Calculated properties

We ran HSE06 on substitutional nitrogen on the oxygen site in the vicinity of the polar-face 4H-SiC/SiO2 interface (in a-SiO2 0.9 Å from interface 1, the Si-face 4H-SiC(0001)/a-SiO2 interface, site bound to 2 Si) (remark: one site in one model; one charge is only metastable; its rebonding leaves an atom further out short of a bond; not converged with the cell's size; this method missed its lab check) and found that its ε(+2/+1) − E_VBM, 4H-SiC is -0.31 eV, its +2/+1 ionization level below the CBM of 4H-SiC is 3.45 eV, its trap energy E_T − E_V for the +2/+1 transition, with respect to the a-SiO2 valence band is 1.91 eV and its E_C − E_t (+2/+1, a-SiO2) is 5.56 eV.